Calculated properties

According to PET-MAD-S 1.6 (machine-learned potential), the (001) facet of scheelite-type AsO4Y (space group I41/a) (8.4-Å-thick slab) has a surface energy of 0.90 J/m². At the PET-OMat-S (machine-learned potential) level, a neutral S vacancy (site 2 of 4) in WMo3S8 (space group Pmm2) (24-atom cell, from the pure elements) (remark: doubtful: it includes the strain energy of another functional's geometry) shows a formation energy of 2.77 eV. According to PBE+D3, trigonal Al3As8Ga5 (space group P3m1) has a theoretical widest gap near the Fermi level of 0.518 eV and a theoretical gap between filled and empty levels of 0.518 eV. According to GGA-PBEsol, the (10-10) facet of hexagonal C2InV (space group P63mc) (8.9-Å-thick slab) has a surface energy of 1.66 J/m². According to GGA-PBE, the (001) surface of SnGeSi (space group C2/m) (10.6 Å film, hydrogen-capped) has a surface energy relative to the bulk and H2 molecules of 0.567 J/m². At the GGA-PBE level, a neutral Va_Cd center (site 2 of 2) in trigonal Cd2MgO6Zn3 (space group P3m1) (36-atom supercell, referenced to the pure elements) shows a formation energy of 4.46 eV. At the GGA-PBEsol level, the (110) facet of BC8 Sn (5.6 Å film with H-terminated surfaces) shows an electron affinity of 3.84 eV. According to GGA-PBEsol, a Ge_Si center (next to 6 Co, 1 Ir and 6 Si) in rhombohedral Co3IrSi4 (space group R3) (25% Ge doping) has a theoretical gap between filled and empty levels of 0.000 eV. According to DFT-LDA, a Ti_Ga center (site 1 of 2) in trigonal Ga2InP3 (space group P3m1) (1 of 8 replaced) (remark: doubtful) has a theoretical widest gap near the Fermi level of 0.491 eV. At the GGA-PBE level, a Co_Li center in rhombohedral LiNaNbO6Ta (space group R3) (1 of 4 replaced) shows a lattice constant a of 5.383 Å, a lattice constant c of 13.97 Å, a mean distance from the doped site to its 6 nearest neighbours of 2.214 Å and a change in volume per atom of -0.034 %. At the GGA-PBE level, monoclinic Ga9Ta2Zr (space group C2/m) shows a volume of 16.6 Å³ per atom. According to GGA-PBE, Mg substituting for Li in NaLiAl2O4 (space group Pc) (1 in 4) has a substitution energy of 1.65 eV. At the GGA-PBEsol level, a (100) film of AlSnN2Br (about 7 Å thick (on the ordered crystal's own axes)) shows a lattice constant a of 3.696 Å, a lattice constant b of 11.34 Å, a mean distance to the nearest neighbour of 2.001 Å and a height between the outermost atoms of 6.342 Å. At the GGA-PBEsol level, the (11-20) surface of wurtzite CdS (space group P63mc) (8.4 Å film) (remark: doubtful: it includes the strain energy of another functional's geometry) shows a surface energy of 0.41 J/m². At the GGA-PBE level, cubic AsIn4Sb3 (space group P-43m) shows a volume of 34.7 Å³ per atom. At the TPSS level, monoclinic AuRu7 (space group C2/m) (pair in the close arrangement) (remark: doubtful: it includes the strain energy of another functional's geometry) shows an interaction energy of the pair (negative for attraction) of -0.290 eV. At the DFT-LDA level, rhombohedral GeSb2Se4 (space group R3m) (remark: doubtful) shows a theoretical smallest direct gap of 0.374 eV. At the r²SCAN level, the (10-11) facet of α-Sc (5.0-Å-thick slab) shows a surface energy of 1.24 J/m². At the GGA-PBE level, the (111) facet of cubic AlZr3 (space group Pm-3m) (5.1-Å-thick slab) shows a work function of 3.97 eV. According to GGA-PBEsol, the (010) surface of SrSnS3 (space group Pnma) (5.8 Å film) has an ionization potential of 6.13 eV. According to PBE+D3(BJ), a sheet of CdMgCl4 (space group C2/m) (3 layers) has a mean electron effective mass of 0.42 electron masses. According to DFT-LDA, monoclinic Al2GaN8Nb3 (space group Pm) has a theoretical band gap of 0.45 eV. According to GGA-PBE, the (010) facet of baddeleyite-type HfO2 (10.3-Å-thick slab) (remark: doubtful: it includes the strain energy of another functional's geometry) has a surface energy of 2.56 J/m². According to r²SCAN, the (100) facet of monoclinic CSi (space group C2/m) (14.9-Å-thick slab) has a surface energy of 1.41 J/m². Measurements on CSi (phase not stated) find a mean surface energy of 2.8 J/m² (ceramic). According to SevenNet-l3i5 (machine-learned potential), orthorhombic GeNi2Si (space group Pmc21) has a formation energy of -0.40 eV per atom. According to r²SCAN, the (100) surface of NiPdGe2 (space group Pmn21) (7.0 Å film) has a work function of 4.59 eV. At the HSE06@PBE level, the (11-20) facet of rhombohedral AlInPSb (space group R3m) (6.5-Å-thick slab) shows a theoretical smallest direct gap of 1.097 eV. According to GGA-PBEsol, monoclinic O8SiSn2Ti (space group C2/m) (remark: doubtful: it includes the strain energy of another functional's geometry) has a formation energy of -2.25 eV per atom. According to vdW-DF-cx, orthorhombic CoNi4Si10 (space group Immm) has a density of states within about 0.4 eV of the Fermi level of 0.217 states/eV per atom. According to TPSS, a neutral Va_O center (site 1 of 4) in tetragonal GeHf4O16Si2Sn (space group P-4m2) (24-atom supercell, referenced to the pure elements) (remark: doubtful: it includes the strain energy of another functional's geometry) has a formation energy of 5.61 eV. According to PBE+rVV10L, trigonal Ge2SbScSe5 (space group P3m1) has a formation energy of -0.65 eV per atom. At the GGA-PBE level, a Zn_Ga center (site 2 of 3) in orthorhombic Ga2Zr (space group Cmmm) (4.17% Zn doping) shows a lattice constant a of 4.007 Å, a lattice constant b of 12.99 Å, a lattice constant c of 4.144 Å, a mean distance from the doped site to its 12 nearest neighbours of 2.914 Å and a change in volume per atom of -0.174 %.